formula & symmetry & case & functional & remark & ΔH$_f$ [eV/atom] \\
\hline
ordered Bi$_2$S$_{0.5}$Se$_{2.5}$ & #12 & - & LDA & doubtful: it includes the strain energy of another functional's geometry & -0.37 \\
Ru$_2$FeSn & #225 & - & r²SCAN & doubtful: it includes the strain energy of another functional's geometry & -0.11 \\
MoSeTe & P-3m1 & sheet, 1 layer & LDA & doubtful: it includes the strain energy of another functional's geometry & -0.44 \\
α-TiNI & - & - & PBE+rVV10L & doubtful: it includes the strain energy of another functional's geometry & -1.33 \\
ordered In$_{0.25}$Ga$_{0.75}$Se & #8 & - & MS2 & doubtful: it includes the strain energy of another functional's geometry & -0.56 \\
FeRh$_2$Ni & #187 & - & PET-OMat-S (machine-learned potential) & - & 0.02 \\
ordered Hf$_{0.5}$Zr$_{0.5}$GeO$_4$ & #119 & - & PBEsol & - & -2.69 \\
ordered GaAl$_{0.5}$In$_{0.5}$O$_3$ & #146 & - & LDA & doubtful: it includes the strain energy of another functional's geometry & -2.42 \\
Sn$_3$Ge$_6$SeS$_5$Te$_3$ & #157 & - & LDA & doubtful: it includes the strain energy of another functional's geometry & -0.25 \\
Cs3RbO4 & C2 & - & revPBE & doubtful: it includes the strain energy of another functional's geometry & -0.84 \\
ordered HfS$_{0.5}$SeTe$_{0.5}$ & #156 & - & RPBE & doubtful: it includes the strain energy of another functional's geometry & -1.20 \\
Sr$_2$Pd$_3$Pt & #166 & - & PBEsol & - & -0.67 \\